Q: What does LAK on r2SCAN+rVV10 geometries give for hexagonal 2H-MoTe2 (P63/mmc) with Te sites 1% occupied by As (2.6×10²⁰ dopants/cm³) (bulk layered crystal, periodic array of neutral dopants, at the undoped r2SCAN+rVV10 lattice, no spin-orbit coupling) (remark: not checked against measurements)?
A: The EC,K − E_CBM (undoped host) is 0.171 eV, the doping-induced change in the separation of the K conduction valley from the CB minimum is -0.011 eV, the energy separation of the K valence valley below the VBM in the pristine host is 0.025 eV and the doping-induced change in the energy separation between the valence band maximum and the valence valley at K is 0.049 eV.

Q: What does LAK on r2SCAN+rVV10 geometries give for hexagonal 2H-MoTe2 (P63/mmc) with Te sites 2.08% occupied by C (5.4×10²⁰ dopants/cm³) (bulk layered crystal, periodic array of neutral dopants, at the undoped r2SCAN+rVV10 lattice, no spin-orbit coupling) (remark: not checked against measurements)?
A: The EC,K − E_CBM (undoped host) is 0.172 eV, the doping-induced change in the separation of the K conduction valley from the CB minimum is -0.041 eV, the energy separation of the K valence valley below the VBM in the pristine host is 0.025 eV and the doping-induced change in the energy separation between the valence band maximum and the valence valley at K is -0.075 eV.